HSE06 (partly with r2SCAN force constants) + T-matrix predicts that Zn at an interstitial site in 3C-SiC (in the q = +2 charge state) (remark: not checked against measurements; the defect's scattering is probably a little low; a charged defect's resonance can depend on the cell's size) has a f_res,min from the phonon scattering phase shifts, sharp or broad resonance of 5.5 THz.

HSE06 (partly with r2SCAN force constants) + T-matrix gives a substitutional Sb impurity at the B site in cubic BN (in the q = +2 charge state) (remark: not checked against measurements; the defect's scattering is probably a little low; a charged defect's resonance can depend on the cell's size; from a small supercell, whose images affect the defect strongly) a f_res,min from the phonon scattering phase shifts, sharp or broad resonance of 5.7 THz.

HSE06 (partly with r2SCAN force constants) + T-matrix gives interstitial Mn in wurtzite AlN (space group P63mc) (charge +1) (remark: not checked against measurements; the defect's scattering is probably a little low; a charged defect's resonance can depend on the cell's size) a f_res,min from the phonon scattering phase shifts, sharp or broad resonance of 8.4 THz.

PBEsol (partly with r2SCAN force constants) + T-matrix gives a substitutional Ca impurity at the Zn site in GaInZnO4 (space group R3m, rhombohedral) (ordered approximant, zero net defect charge) (remark: not checked against measurements; the real, disordered material conducts heat much less well) a f_res,min from the phonon scattering phase shifts, sharp or broad resonance of 4.3 THz.

PBEsol (partly with r2SCAN force constants) + T-matrix predicts that substitutional Er in cubic diamond (C) (in the q = -1 charge state) (remark: not checked against measurements; from a small supercell, whose images affect the defect strongly) has a f_res,min from the phonon scattering phase shifts, sharp or broad resonance of 2.7 THz.